First-principles data

| Crystal | Symmetry | Theory | Result |
|---|---|---|---|
| Bi2ZnTiO6 | Pm | r2SCAN+rVV10 | mass density 7.68 g/cm^3; formation energy with respect to competing phases 40 meV atom⁻¹; E_coh 4.87 eV per atom |
| La2UBi3 | C2/m, No. 12 | PBE | largest atom-resolved magnetic moment 2.52 μ_B; μ_0M_s 0.00 T; abs((N_↑ − N_↓)/(N_↑ + N_↓)) at EF 0.0 %; FM stabilisation energy against the most favourable competing order -4 meV per magnetic atom |
| Ca2SeBr2 | P-3m1, No. 164 | r2SCAN+rVV10 | volume 29.5 Å³ per atom |
| BaGeOTeSe | P212121, No. 19 | HSE06+D3 | formation energy -1.57 eV per atom |